According to HSE06+rVV10 on r2SCAN+rVV10 geometries, one Sc atom on free-standing monolayer 1H-WSe2 with a vacancy of one W and all its six Se neighbours (where it lands, in a periodic sheet of 74 atoms) has a highest filled level relative to the vacuum (on the atom's side) of -5.27 eV and a lowest empty level relative to the vacuum (on the atom's side) of -4.60 eV.

According to HSE06+rVV10 on r2SCAN+rVV10 geometries, Re single atom on defective free-standing 1H-MoSe2 monolayer with a seven-atom vacancy (1 Mo + its 6 Se neighbours) (where it lands, in a periodic sheet of 74 atoms) has a highest filled level relative to the vacuum (on the atom's side) of -5.60 eV and a lowest empty level relative to the vacuum (on the atom's side) of -4.94 eV.